- α-AlF3(01-12) at its fivefold site, reaction Al(NH2)2* + F* → Al vacancy + AlF(NH2)2(g) at a top Al atom (originally bonded to 5 F), 1.92 nm² cell: RPBE//r2SCAN+rVV10 (remark: not checked against measurements) desorption energy of the etch product 3.38 eV